Crystal & System & Functional & Remark & Energy difference between polarization states (up minus down) [J/m²] \\
\hline
zero-bias junction of w-Al$_{0.67}$Sc$_{0.33}$N(0001) with Ti-terminated TiN(111) on both sides & 8 cation planes thick, ordered alloy with zigzag chains of the rarer cation, rock-salt TiN strained to fit the film, single domain, with 1/3 F added for each outermost cation at its top interface & PBEsol with a finer k-mesh on r²SCAN+rVV10 geometries & not checked against measurements; the electrode is strained by up to 5.6%; an interface reacted & -0.46 \\
a shorted capacitor of polar (Pca21) Hf0.5Zr0.5O2 (111) between Ir(111) electrodes & 6 cation planes thick, ordered alloy, fcc Ir strained to fit the film, abrupt single-domain model, polarization counted from cubic fluorite, with 1/2 O removed and 1/2 F added for each outermost cation at its top interface & PBEsol with a finer k-mesh on r²SCAN+rVV10 geometries & not checked against measurements & -0.06 \\
a shorted capacitor of polar (Pca21) Hf0.5Zr0.5O2 (111) between Pt(111) electrodes & 6 cation planes thick, ordered alloy, fcc Pt strained to fit the film, abrupt single-domain model, polarization counted from cubic fluorite, with 1/2 O removed for each outermost cation at its top interface & PBEsol with a finer k-mesh on r²SCAN+rVV10 geometries & not checked against measurements; an electrode reconstructed & 0.06 \\
short-circuited capacitor of tetragonal P4mm PbZr$_{0.5}$Ti$_{0.5}$O$_{3}$(001) with TiC(001) electrodes & 16 cation planes thick, ending in (Zr,Ti)O2 below and PbO above, ordered alloy, rock-salt TiC strained to fit the film, abrupt single-domain model & RPBE on r²SCAN+rVV10 geometries & not checked against measurements; the electrode is strained by up to 7.7% & 0.26 \\
shorted metal-ferroelectric-metal structure of Pca2_1 Hf$_{0.5}$Zr$_{0.5}$O$_{2}$(001) with W(110) as top and bottom electrodes & 8 cation layers thick, ordered cation sublattice, bcc W matched to the film's in-plane cell, single-domain model with abrupt interfaces, polarization taken relative to cubic fluorite, Nb-substituted first electrode plane at the top interface & PBEsol with a finer k-mesh on r²SCAN+rVV10 geometries & not checked against measurements & 0.61 \\
short-circuited RuAl(110)/Hf$_{0.5}$Zr$_{0.5}$O$_{2}$(001)/RuAl(110) capacitor with a ferroelectric Pca2_1 film & 8 cation planes thick, ordered alloy, CsCl-type RuAl strained to fit the film, abrupt single-domain model, polarization counted from cubic fluorite, with 1/2 O removed and 1/2 F added for each outermost cation at its top interface & PBEsol with a finer k-mesh on r²SCAN+rVV10 geometries & not checked against measurements & -0.24 \\
short-circuited capacitor of tetragonal P4mm KNbO$_{3}$(001) with Ru-terminated RuAl(001) electrodes & 16 cation planes, lower termination NbO$_{2}$, upper termination KO, CsCl-structured RuAl electrodes epitaxially strained to the film, no intermixing, single domain & PBEsol on r²SCAN+rVV10 geometries & not checked against measurements; the electrode is strained by up to 5.8% & 0.09 \\
shorted metal-ferroelectric-metal structure of Pca2_1 ZrO$_{2}$(001) with W(110) as top and bottom electrodes & 8 cation planes thick, bcc W strained to fit the film, abrupt single-domain model, polarization counted from cubic fluorite, with 1/2 O removed and 1/2 N added for each outermost cation at its top interface & PBEsol with a finer k-mesh on r²SCAN+rVV10 geometries & not checked against measurements & -0.01 \\
shorted metal-ferroelectric-metal structure of Pca2_1 HfO$_{2}$(001) with Mo(110) as top and bottom electrodes & 8 cation planes thick, bcc Mo strained to fit the film, abrupt single-domain model, polarization counted from cubic fluorite, with 1 O added for each outermost cation at its top interface & RPBE on r²SCAN+rVV10 geometries & not checked against measurements; an energy is sensitive to the k-mesh & -0.20 \\
orthorhombic (Pca2_1) Hf$_{0.5}$Zr$_{0.5}$O$_{2}$(001) ferroelectric capacitor with Ti-terminated TiN(111) electrodes at zero bias & 8 cation planes thick, ordered alloy, rock-salt TiN strained to fit the film, abrupt single-domain model, polarization counted from cubic fluorite, with Ru in place of the metal of the electrode's first plane at its top interface & spin-polarized r²SCAN+rVV10 on geometries relaxed without spin & not checked against measurements & -1.22 \\
orthorhombic (Pca2_1) ZrO$_{2}$(001) ferroelectric capacitor with Ti-terminated TiN(111) electrodes at zero bias & 8 cation planes thick, rock-salt TiN strained to fit the film, abrupt single-domain model, polarization counted from cubic fluorite, with 1/2 F added for each outermost cation at its top interface & LDA on r²SCAN+rVV10 geometries & not checked against measurements & -0.02 \\